Calculated properties

According to r2SCAN, ordered Sn0.1Si0.4Ge0.5 in No. 8 (remark: doubtful: it includes the strain energy of another functional's geometry) has an energy of formation of 0.05 eV per atom. According to LDA, GeMgO4Zn2 in No. 156 has an energy of formation of -1.78 eV per atom. According to r²SCAN+rVV10+SOC, S2Se3Te3Ti4 in No. 156 (remark: doubtful: it includes the strain energy of another functional's geometry) has an energy of formation of -1.05 eV per atom. At the LAK level, Ge2SnV in No. 115 shows an energy of formation of 0.48 eV per atom.